At the PBEsol on HSE06 geometries level, an interstitial cobalt atom in gallium monoarsenide (charge +1, spin 1, about Td symmetry, nucleus: As with 4 Ga at 2.41 to 2.46 Å, 4.98 Å from the atom with the most spin, mean of 4 alike) shows a quadrupole coupling eQVzz/h of ⁷⁵As of 28.5 MHz and a net spin on the atom (in its Voronoi cell) of 0.000 electrons.